First-principles data

ferroelectric orthorhombic hafnium dioxide, lanthanum–lanthanum complex (LaHf–LaHf), charge -1, spin 1/2, about C1 symmetry, nucleus: Hf with 7 O at 1.99 to 2.23 Å, 2.2 Å from the atom with the most spin by r2SCAN on HSE06 geometries (remark: this charge is never the stable one; the defect's images may have set the spin's place; the electron may be partly the host's own) → net spin on the atom (in its Voronoi cell) -0.015 electrons